{"compound": "gaseous La(iPrCp)", "system": "name: (isopropylcyclopentadienyl)lanthanum", "method": "G0W0@ωB97X-D3(BJ)//ωB97X-D3(BJ)", "remark": "not checked against measurements; a ground state's spin is unsure; spin-contaminated", "E_B of occupied level 1 (numbered from the HOMO, degenerate levels grouped) [eV]": 4.9, "E_B of occupied level 2 (numbered from the HOMO, degenerate levels grouped) [eV]": 8.4, "E_B of occupied level 3 (numbered from the HOMO, degenerate levels grouped) [eV]": 8.6, "E_B of occupied level 4 (numbered from the HOMO, degenerate levels grouped) [eV]": 11.8, "E_B of occupied level 5 (numbered from the HOMO, degenerate levels grouped) [eV]": 11.8, "E_B of occupied level 6 (numbered from the HOMO, degenerate levels grouped) [eV]": 12.1}
{"compound": "gaseous TiEt4", "system": "name: tetraethyltitanium", "method": "G0W0@ωB97X-D3(BJ)//ωB97X-D3(BJ)", "remark": "not checked against measurements", "E_B of occupied level 1 (numbered from the HOMO, degenerate levels grouped) [eV]": 8.9, "E_B of occupied level 2 (numbered from the HOMO, degenerate levels grouped) [eV]": 9.3, "E_B of occupied level 3 (numbered from the HOMO, degenerate levels grouped) [eV]": 12.3, "E_B of occupied level 4 (numbered from the HOMO, degenerate levels grouped) [eV]": 12.5, "E_B of occupied level 5 (numbered from the HOMO, degenerate levels grouped) [eV]": 12.7, "E_B of occupied level 6 (numbered from the HOMO, degenerate levels grouped) [eV]": 12.9}
{"compound": "gaseous AlI2", "system": "name: aluminium diiodide", "method": "G0W0@ωB97X-D3(BJ)//ωB97X-D3(BJ)", "remark": "not checked against measurements", "E_B of occupied level 1 (numbered from the HOMO, degenerate levels grouped) [eV]": 8.3, "E_B of occupied level 2 (numbered from the HOMO, degenerate levels grouped) [eV]": 9.9, "E_B of occupied level 3 (numbered from the HOMO, degenerate levels grouped) [eV]": 10.1, "E_B of occupied level 4 (numbered from the HOMO, degenerate levels grouped) [eV]": 10.5, "E_B of occupied level 5 (numbered from the HOMO, degenerate levels grouped) [eV]": 10.8, "E_B of occupied level 6 (numbered from the HOMO, degenerate levels grouped) [eV]": 11.2}
{"compound": "gaseous Ir(Me-amd)", "system": "name: (N,N'-dimethylacetamidinato)iridium", "method": "G0W0@ωB97X-D3(BJ)//ωB97X-D3(BJ)", "remark": "not checked against measurements", "E_B of occupied level 1 (numbered from the HOMO, degenerate levels grouped) [eV]": 6.1, "E_B of occupied level 2 (numbered from the HOMO, degenerate levels grouped) [eV]": 6.1, "E_B of occupied level 3 (numbered from the HOMO, degenerate levels grouped) [eV]": 6.6, "E_B of occupied level 4 (numbered from the HOMO, degenerate levels grouped) [eV]": 7.6, "E_B of occupied level 5 (numbered from the HOMO, degenerate levels grouped) [eV]": 8.7, "E_B of occupied level 6 (numbered from the HOMO, degenerate levels grouped) [eV]": 11.2}
{"compound": "gaseous PbMe2", "system": "name: dimethyllead", "method": "G0W0@ωB97X-D3(BJ)//ωB97X-D3(BJ)", "E_B of occupied level 1 (numbered from the HOMO, degenerate levels grouped) [eV]": 8.1}
{"compound": "gaseous S(OH)(OiPr)", "system": "name: hydroxo(isopropoxo)sulfur", "method": "G0W0@ωB97X-D3(BJ)//ωB97X-D3(BJ)", "E_B of occupied level 1 (numbered from the HOMO, degenerate levels grouped) [eV]": 8.9, "E_B of occupied level 2 (numbered from the HOMO, degenerate levels grouped) [eV]": 11.1, "E_B of occupied level 3 (numbered from the HOMO, degenerate levels grouped) [eV]": 11.7, "E_B of occupied level 4 (numbered from the HOMO, degenerate levels grouped) [eV]": 12.7, "E_B of occupied level 5 (numbered from the HOMO, degenerate levels grouped) [eV]": 13.1, "E_B of occupied level 6 (numbered from the HOMO, degenerate levels grouped) [eV]": 13.7}
{"compound": "gaseous SiMeI3", "system": "name: triiodo(methyl)silane", "method": "G0W0@ωB97X-D3(BJ)//ωB97X-D3(BJ)", "E_B of occupied level 1 (numbered from the HOMO, degenerate levels grouped) [eV]": 9.5, "E_B of occupied level 2 (numbered from the HOMO, degenerate levels grouped) [eV]": 9.8, "E_B of occupied level 3 (numbered from the HOMO, degenerate levels grouped) [eV]": 10.2, "E_B of occupied level 4 (numbered from the HOMO, degenerate levels grouped) [eV]": 10.4, "E_B of occupied level 5 (numbered from the HOMO, degenerate levels grouped) [eV]": 12.1, "E_B of occupied level 6 (numbered from the HOMO, degenerate levels grouped) [eV]": 12.6}
{"compound": "gaseous MnBr(CO)4", "system": "name: bromotetracarbonylmanganese", "method": "G0W0@ωB97X-D3(BJ)//ωB97X-D3(BJ)", "remark": "not checked against measurements", "E_B of occupied level 1 (numbered from the HOMO, degenerate levels grouped) [eV]": 8.9, "E_B of occupied level 2 (numbered from the HOMO, degenerate levels grouped) [eV]": 9.1, "E_B of occupied level 3 (numbered from the HOMO, degenerate levels grouped) [eV]": 9.2, "E_B of occupied level 4 (numbered from the HOMO, degenerate levels grouped) [eV]": 10.2, "E_B of occupied level 5 (numbered from the HOMO, degenerate levels grouped) [eV]": 10.3, "E_B of occupied level 6 (numbered from the HOMO, degenerate levels grouped) [eV]": 11.1}
{"compound": "gaseous SnCl3(NSi2H6)", "system": "name: trichloro(disilylamido)tin", "method": "G0W0@ωB97X-D3(BJ)//ωB97X-D3(BJ)", "E_B of occupied level 1 (numbered from the HOMO, degenerate levels grouped) [eV]": 10.5}
{"compound": "gaseous RuH(CO)3", "system": "name: tricarbonylhydridoruthenium", "method": "G0W0@ωB97X-D3(BJ)//ωB97X-D3(BJ)", "remark": "not checked against measurements", "E_B of occupied level 1 (numbered from the HOMO, degenerate levels grouped) [eV]": 8.8, "E_B of occupied level 2 (numbered from the HOMO, degenerate levels grouped) [eV]": 9.1, "E_B of occupied level 3 (numbered from the HOMO, degenerate levels grouped) [eV]": 9.3, "E_B of occupied level 4 (numbered from the HOMO, degenerate levels grouped) [eV]": 9.6, "E_B of occupied level 5 (numbered from the HOMO, degenerate levels grouped) [eV]": 9.9, "E_B of occupied level 6 (numbered from the HOMO, degenerate levels grouped) [eV]": 10.4}
{"compound": "gaseous GaCl2(OSiH3)", "system": "name: dichloro(siloxo)gallium", "method": "G0W0@ωB97X-D3(BJ)//ωB97X-D3(BJ)", "E_B of occupied level 1 (numbered from the HOMO, degenerate levels grouped) [eV]": 11.9}
{"compound": "gaseous CrOF", "system": "name: fluorooxochromium", "method": "G0W0@ωB97X-D3(BJ)//ωB97X-D3(BJ)", "remark": "not checked against measurements", "E_B of occupied level 1 (numbered from the HOMO, degenerate levels grouped) [eV]": 9.5, "E_B of occupied level 2 (numbered from the HOMO, degenerate levels grouped) [eV]": 11.6, "E_B of occupied level 3 (numbered from the HOMO, degenerate levels grouped) [eV]": 12.8, "E_B of occupied level 4 (numbered from the HOMO, degenerate levels grouped) [eV]": 13.1, "E_B of occupied level 5 (numbered from the HOMO, degenerate levels grouped) [eV]": 13.1, "E_B of occupied level 6 (numbered from the HOMO, degenerate levels grouped) [eV]": 13.3}
{"compound": "gaseous SiH2(tBu)", "system": "name: (tert-butyl)dihydridosilicon", "method": "G0W0@ωB97X-D3(BJ)//ωB97X-D3(BJ)", "remark": "not checked against measurements", "E_B of occupied level 1 (numbered from the HOMO, degenerate levels grouped) [eV]": 8.2, "E_B of occupied level 2 (numbered from the HOMO, degenerate levels grouped) [eV]": 10.3, "E_B of occupied level 3 (numbered from the HOMO, degenerate levels grouped) [eV]": 10.6, "E_B of occupied level 4 (numbered from the HOMO, degenerate levels grouped) [eV]": 11.9, "E_B of occupied level 5 (numbered from the HOMO, degenerate levels grouped) [eV]": 12.0, "E_B of occupied level 6 (numbered from the HOMO, degenerate levels grouped) [eV]": 12.1}
{"compound": "gaseous La(NH2)2", "system": "name: diamidolanthanum", "method": "G0W0@ωB97X-D3(BJ)//ωB97X-D3(BJ)", "remark": "not checked against measurements", "E_B of occupied level 1 (numbered from the HOMO, degenerate levels grouped) [eV]": 5.1, "E_B of occupied level 2 (numbered from the HOMO, degenerate levels grouped) [eV]": 8.8, "E_B of occupied level 3 (numbered from the HOMO, degenerate levels grouped) [eV]": 9.1, "E_B of occupied level 4 (numbered from the HOMO, degenerate levels grouped) [eV]": 11.4, "E_B of occupied level 5 (numbered from the HOMO, degenerate levels grouped) [eV]": 11.6, "E_B of occupied level 6 (numbered from the HOMO, degenerate levels grouped) [eV]": 15.2}
{"compound": "gaseous MnCp(CO)2(NH3)", "system": "name: amminedicarbonyl(cyclopentadienyl)manganese", "method": "G0W0@ωB97X-D3(BJ)//ωB97X-D3(BJ)", "remark": "not checked against measurements", "E_B of occupied level 1 (numbered from the HOMO, degenerate levels grouped) [eV]": 6.6, "E_B of occupied level 2 (numbered from the HOMO, degenerate levels grouped) [eV]": 6.9, "E_B of occupied level 3 (numbered from the HOMO, degenerate levels grouped) [eV]": 7.2, "E_B of occupied level 4 (numbered from the HOMO, degenerate levels grouped) [eV]": 9.1, "E_B of occupied level 5 (numbered from the HOMO, degenerate levels grouped) [eV]": 12.6, "E_B of occupied level 6 (numbered from the HOMO, degenerate levels grouped) [eV]": 12.7}
{"compound": "gaseous Nb(O)H(OiPr)2", "system": "name: hydridodiisopropoxooxoniobium", "method": "G0W0@ωB97X-D3(BJ)//ωB97X-D3(BJ)", "remark": "not checked against measurements", "E_B of occupied level 1 (numbered from the HOMO, degenerate levels grouped) [eV]": 10.6, "E_B of occupied level 2 (numbered from the HOMO, degenerate levels grouped) [eV]": 10.6, "E_B of occupied level 3 (numbered from the HOMO, degenerate levels grouped) [eV]": 10.8, "E_B of occupied level 4 (numbered from the HOMO, degenerate levels grouped) [eV]": 11.2, "E_B of occupied level 5 (numbered from the HOMO, degenerate levels grouped) [eV]": 11.6, "E_B of occupied level 6 (numbered from the HOMO, degenerate levels grouped) [eV]": 12.0}